Compound & Symmetry & System & Theory & Remark & Defect formation energy [eV] \\
\hline
Ni4AuIn & F-43m & neutral Ni-on-In antisite, 24-atom cell, from the pure elements & PBEsol & not the ground state; doubtful & 1.07 \\
In2Sn3S7 & P21/m & neutral Sn vacancy (site 2 of 3), 48-atom cell, from the pure elements & r2SCAN+SOC & doubtful: it includes the strain energy of another functional's geometry & 1.26 \\
Cs₂ScAgF₆ & Fm3̄m, #225 & neutral Agᵢ defect, pure-element reservoirs, 40-atom supercell & HSE06 & doubtful: it includes the strain energy of another functional's geometry & 4.66 \\
SnGe₂Si₄ & Imm2, #44 & neutral Si_{Ge} defect (next to 2 Ge and 2 Sn), pure-element reservoirs, 28-atom supercell & HSE06 & doubtful: it includes the strain energy of another functional's geometry & 0.08 \\
LaFeAl₁₁ & P1̄, #2 & neutral La_{Al} defect (next to 8 Al and 1 Fe), pure-element reservoirs, 26-atom supercell & WC & doubtful: it includes the strain energy of another functional's geometry & 1.75 \\
Si₁₁C & P4̄m2, #115 & neutral Cᵢ defect, Si-rich case, periodic cell with 48 atoms & MACE-MPA-0 (machine-learned potential) & - & 1.25 \\
WAlN₂ & P3m1, #156 & neutral Nᵢ defect, pure-element reservoirs, 32-atom supercell & r2SCAN+SOC & doubtful: it includes the strain energy of another functional's geometry & 1.25 \\
Ca₂PtSi & R3m, #160 & neutral v_{Ca} defect (site 1 of 2), pure-element reservoirs, 28-atom supercell & PBEsol & - & 2.41 \\
Pt4Sn & C2/c & neutral Sn vacancy, 30-atom cell, Pt-rich & PET-OMAD-S (machine-learned potential) & doubtful: it relaxed to a cell whose proportions differ from the given one's by over 8% & 1.79 \\
Y8C3NS4 & R-3m & neutral S vacancy (site 2 of 2), 32-atom cell, from the pure elements & AM05 & doubtful: it includes the strain energy of another functional's geometry & 4.68 \\
Fe3ZnAl4 & P4/mmm & neutral C interstitial, 32-atom cell, from the pure elements & BEEF-vdW & doubtful: it includes the strain energy of another functional's geometry & 0.82 \\
PtAu₁₅ & P6̄m2, #187 & neutral Pt_{Au} defect (site 5 of 5), Pt-rich case, periodic cell with 32 atoms & PET-OMat-S (machine-learned potential) & - & 0.10 \\
MgY₂Pt₃Ge₄ & P4̄m2, #115 & neutral v_{Y} defect, pure-element reservoirs, 30-atom supercell & PBEsol & - & 4.42 \\
ScHfMo₄ & F4̄3m, #216 & neutral Mo_{Hf} defect, pure-element reservoirs, 24-atom supercell & LDA & doubtful: it includes the strain energy of another functional's geometry & 1.45 \\
MgCoCrS₄ & Imma, #74 & neutral v_{S} defect (next to 2 Co, 1 Cr and 1 Mg), pure-element reservoirs, 28-atom supercell & r²SCAN & doubtful: it includes the strain energy of another functional's geometry & 3.15 \\
Hf4BC3 & Pm-3m & neutral Hf vacancy (next to 6 C), 32-atom cell, from the pure elements & rSCAN & doubtful: it includes the strain energy of another functional's geometry & 10.22 \\